First-principles data

CaLa2PdO6 (space group P21/c), at 300 K by DFT-r2SCAN → median heat-carrier MFP 44 nm, median phonon group velocity (heat-carrying modes) 2.9 km s⁻¹, median lifetime of heat-carrying phonons 11 ps
AgMgF3 (space group Pnma) by DFT-r2SCAN → mean vibrational wavenumber of the Ag sublattice 82 1/cm, mean vibrational wavenumber of the Mg sublattice 349 1/cm, mean vibrational wavenumber of the F sublattice 269 1/cm